| formula | symmetry | functional | result |
|---|---|---|---|
| LaY4Sc | C2/m | DFT-r2SCAN | n(La 5d) per atom summed over filled states 2.7; occupied La 5d band center relative to the Fermi level -1.00 eV; n(La 4f) per atom summed over filled states 0.1; occupied La 4f band center relative to the Fermi level -0.51 eV; n(Y 4d) per atom summed over filled states 2.0; occupied Y 4d band center relative to the Fermi level -0.88 eV |
| KNi(SeO4)2 | P-1 | r2SCAN+U | average volume per atom 14 Å³/atom |
| Gd2YMg3Pd2Au | Amm2 | DFT-r2SCAN | ωp 2.46 eV; root-mean-square Fermi velocity 2.69 ×10⁵ m/s; resistivity–mean free path product (ρλ) 24.0 ×10⁻¹⁶ Ω m²; ħω_p,min 2.07 eV; largest intraband plasma frequency 2.86 eV; resistivity–mean free path product along the best axis 18.2 ×10⁻¹⁶ Ω m² |
| Be4MnSe5 | I-4 | r2SCAN shifted to the HSE06 gap | refractive index for 589 nm light polarised normal to the c axis 2.40; refractive index for 589 nm light polarised parallel to the c-axis 2.41 |
| Pd5In | C2/m | DFT-r2SCAN | resistivity–mean free path product along the worst axis 14.7 ×10⁻¹⁶ Ω m² |
| Ba3Fe2RuO9 | P-3m1 | r2SCAN+U | n(O 2p) per atom summed over filled states 5.1; occupied O 2p band center relative to the Fermi level -2.50 eV |
| Ba3Cu2Sb4 | C2/m | r2SCAN+rVV10 | R at λ = 450 nm 36 %; R at λ = 550 nm 36 %; R at λ = 633 nm 34 %; R at λ = 650 nm 33 % |
| Sc6As3PS2 | C2/m | DFT-r2SCAN | interband part of Im ε(ω) at a photon energy of 0.5 eV 3.2; interband part of Im ε(ω) at a photon energy of 0.75 eV 0.96; interband part of Im ε(ω) at a photon energy of 1 eV 1.4; interband part of Im ε(ω) at a photon energy of 1.25 eV 3.5; interband part of Im ε(ω) at a photon energy of 1.5 eV 5.4; interband part of Im ε(ω) at a photon energy of 2 eV 7.5 |